DFT results

r2SCAN+rVV10 run on tetragonal AuAlP2 [P42/ncm, tetragonal], spin-unpolarized finished: formation enthalpy = -0.29 eV per atom
r2SCAN+rVV10 run on triclinic ZrAs2Se5 [P-1, triclinic] finished: density = 5.04 g/cm³, decomposition energy (negative if stable) = 18 meV atom⁻¹, cohesion energy = 3.86 eV per atom
r²SCAN run on Co2VGe [Fm-3m] finished: shear modulus G = 91 GPa, Young's modulus = 241 GPa
r²SCAN run on tetragonal beryllium phosphide (Be3P2) [P42/nmc, tetragonal] finished: calculated min. direct gap = 1.02 eV